Relaxed structures from a DFT study of the reaction SiHCl3* → SiHCl2* + Cl* on Si-terminated tetragonal MoSi2(112) precovered with 5.6 I per nm²

They can include metastable forms and reference structures, such as a clean host or a free molecule. Learned potentials proposed many of the starting structures, and made any amorphous part.

A slab (I7Mo24Si60), relaxed in rev-vdW-DF2 with the first 48 atoms held:
91
Lattice="12.8556 0 0 -3.222 9.6417 0 0 0 27.5" pbc="T T F"
Si 3.178 3.18 6
Si 9.606 3.18 6
Si -0.039 6.394 6
Si 6.389 6.394 6
Si 3.172 9.608 6
Si 9.6 9.608 6
Si 5.609 2.397 6.673
Si 12.036 2.397 6.673
Si 2.392 5.611 6.673
Si 8.82 5.611 6.673
Si -0.825 8.825 6.673
Si 5.603 8.825 6.673
Mo 1.581 1.583 7.321
Mo 8.009 1.583 7.321
Mo 4.793 4.797 7.321
Mo 11.22 4.797 7.321
Mo 1.576 8.011 7.321
Mo 8.004 8.011 7.321
Si 3.982 0.769 7.968
Si 10.41 0.769 7.968
Si 0.765 3.983 7.968
Si 7.193 3.983 7.968
Si 3.977 7.197 7.968
Si 10.404 7.197 7.968
Si 3.196 3.199 8.641
Si 9.624 3.199 8.641
Si -0.02 6.413 8.641
Si 6.407 6.413 8.641
Si 3.191 9.627 8.641
Si 9.619 9.627 8.641
Mo 5.597 2.385 9.289
Mo 12.024 2.385 9.289
Mo 2.38 5.599 9.289
Mo 8.808 5.599 9.289
Mo -0.836 8.813 9.289
Mo 5.591 8.813 9.289
Si 1.57 1.571 9.937
Si 7.997 1.571 9.937
Si 4.781 4.785 9.937
Si 11.209 4.785 9.937
Si 1.564 7.999 9.937
Si 7.992 7.999 9.937
Si 4 0.787 10.609
Si 10.428 0.787 10.609
Si 0.784 4.001 10.609
Si 7.212 4.001 10.609
Si 3.995 7.215 10.609
Si 10.423 7.215 10.609
Mo 3.196 3.204 11.247
Mo 9.617 3.191 11.236
Mo -0.039 6.414 11.27
Mo 6.401 6.413 11.277
Mo 3.211 9.612 11.29
Mo 9.615 9.595 11.25
Si 5.614 2.396 11.864
Si 12.01 2.411 11.882
Si 2.405 5.622 11.863
Si 8.767 5.628 11.86
Si -0.828 8.82 11.864
Si 5.586 8.839 11.92
Si -1.537 4.747 12.635
Si 8.092 7.984 12.594
Si 1.57 1.569 12.731
Si 8.08 1.623 12.657
Si 4.774 4.794 12.671
Si 1.586 8.001 12.769
Mo 3.981 0.803 13.101
Mo 0.819 4.003 13.122
Mo 7.197 3.987 13.149
Mo 10.495 0.804 13.164
Mo 4.011 7.183 13.218
Mo -2.393 7.251 13.254
Si 6.277 0.243 13.801
Si 3.155 3.137 13.829
Si 9.651 9.581 13.812
Si 6.34 6.191 13.944
Si 0.018 6.34 13.856
Si 9.387 4.939 14.063
Si 6.273 8.503 14.298
Si -0.417 2.227 14.484
Si 5.461 2.64 14.502
Si 9.362 2.643 14.505
Si 2.478 5.51 14.472
Si -0.489 8.728 14.461
I 3.948 8.504 15.861
I 9.665 6.602 16.009
I -0.037 1.94 16.944
I 8.957 2.464 16.971
I 5.144 2.576 16.984
I 2.273 5.396 16.976
I -0.26 8.746 16.954
